Computed values

We ran r2SCAN+rVV10 on RbK2Ta(O2)4 (space group I-42m) and found that its ΔEf is -1.61 eV atom⁻¹. When hexagonal AuHf₃N₂ (space group P6₃/mmc) is calculated with r2SCAN, the shear modulus G is 91 GPa and the modulus of elasticity is 238 GPa. When HfTa2Co9 (space group R-3m) is calculated with r2SCAN, the mean atomic volume is 12.2 Å³/atom. When cubic Ir₂ZnAl (space group Fm3̄m) is calculated with r2SCAN, the B0 is 245 GPa.